Simulation summary

We ran r2SCAN on Ba₂PdCu₃Sb₄ in No. 115 and found that its 5s orbital population per Sb atom (occupied states) is 1.8, its EF-referenced center of mass of the occupied Sb 5s partial DOS is -9.46 eV, its 5p orbital population per Sb atom (occupied states) is 4.0 and its EF-referenced center of mass of the occupied Sb 5p partial DOS is -2.97 eV.

When Ni8Ir in I4/mmm is calculated with r2SCAN, the elastic tensor component C11 is 411 GPa, the elastic tensor component C12 is 103 GPa, the elastic tensor component C13 is 180 GPa, the elastic tensor component C33 is 327 GPa, the elastic tensor component C44 is 148 GPa and the elastic tensor component C66 is 67.8 GPa.

We ran r2SCAN+U on K₂TlFeF₆ in No. 14 and found that its 3p orbital population per K atom (occupied states) is 6.0, its DOS-weighted average of E − E_VBM over occupied K 3p states is -11.15 eV, its 6s orbital population per Tl atom (occupied states) is 1.9, its DOS-weighted average of E − E_VBM over occupied Tl 6s states is -2.14 eV, its 6p orbital population per Tl atom (occupied states) is 0.4 and its DOS-weighted average of E − E_VBM over occupied Tl 6p states is -3.20 eV.

When Hf₄Zr₅ in No. 139 is calculated with r2SCAN, the average Bader volume of Hf is 25.0 Å3 and the average Bader volume of Zr is 21.4 Å3.

When TlCu₂ZrF₈ in No. 12 is calculated with r2SCAN+U, the plasma frequency ωp is 0.25 eV, the √⟨v_F²⟩ is 0.41 ×10⁵ m/s, the λ × ρ0 is 357 ×10⁻¹⁶ Ω m², the smallest principal plasma frequency is 0.17 eV, the maximum plasma frequency is 0.33 eV and the figure of merit ρλ along the optimal transport axis is 221 ×10⁻¹⁶ Ω m².

We ran r2SCAN+U on CrV₂O₆ in No. 2 and found that its E_form is -2.34 eV/atom.

We ran r2SCAN+rVV10 shifted to the HSE06 gap on RaCuCmS3 in Cmcm and found that its theoretical E_onset − Eg is 0.62 eV, its direct absorption edge (α = 10 μm⁻¹) is 3.51 eV, its coefficient of direct absorption for 589 nm light is 0.00 per μm and its photovoltaic efficiency limit of a 0.5 μm film from direct optical transitions is 5.6 %.

When DyNi₄Au in No. 216 is calculated with r2SCAN, the ε″ (interband, 3 eV) is 8.3 and the ε″ (interband, 5 eV) is 6.2.

We ran r2SCAN on Ba₂LaB₁₈ in No. 123 and found that its bulk modulus K is 161 GPa.

We ran r2SCAN on Sr5MgAg2 in I4/mcm and found that its Sr 4d partial density of states at the Fermi level per eV per Sr atom is 0.76 and its Ag 4d partial density of states at the Fermi level per eV per Ag atom is 0.022.

We ran r2SCAN+U on Sr₃CaV₄O₁₂ in No. 8 and found that its average Bader volume of Sr is 15.0 Å3, its average Bader volume of Ca is 11.8 Å3, its average Bader volume of V is 6.6 Å3 and its average Bader volume of O is 11.9 Å3.

When SrCa₅P₄ in No. 12 is calculated with r2SCAN+rVV10, the atomic volume is 27.2 Å^3/atom.